Calculated properties

Compound, Symmetry, Theory, Result
Cr4(P4O13)(PO4)(P2O7), P-1, r²SCAN+U, Cr 3d electron count per atom (filled states) 4.0; DOS-weighted average of E − EF over occupied Cr 3d states -2.86 eV; P 3p electron count per atom (filled states) 1.1; DOS-weighted average of E − EF over occupied P 3p states -6.43 eV; O 2p electron count per atom (filled states) 5.0; DOS-weighted average of E − EF over occupied O 2p states -4.03 eV
GaIr₅Sc₂Si₂, P4/mbm, r²SCAN, density of states at the Fermi level with spin-orbit coupling 0.26 per eV per atom
SnPdCa, Pnma, r²SCAN, reflectivity for light of wavelength 450 nm 49 %; reflectivity for light of wavelength 550 nm 41 %; reflectivity for light of wavelength 633 nm 53 %; reflectivity for light of wavelength 650 nm 56 %
C₁₀H₄N₂S₄, P2₁/c, r²SCAN+rVV10, distance between the nearest carbon and hydrogen atoms 1.08 Å; distance between the nearest carbon and nitrogen atoms 1.16 Å; nearest-neighbour C–C distance 1.37 Å; distance between the nearest carbon and sulfur atoms 1.68 Å
benzonitrile, C2/c, HSE, calculated bandgap energy 4.29 eV
Mn₇WP₁₂O₄₈, P1, HSE, calculated band gap in one spin channel 3.15 eV
Np₂HgBr₆, P3̄1m, r²SCAN+rVV10, ΔHf -1.56 eV/atom
BiAgRb₂, Cmcm, r²SCAN+rVV10, m*_DOS (electrons) 0.20 mₑ; electron effective density of states (Nc) at 300 K 2.3e+18 cm⁻³; gap to the next-higher conduction band 0.26 eV; valence-band hole effective mass 2.6 mₑ; hole DOS effective mass 7.5 mₑ; NV (300 K) 5.1e+20 cm⁻³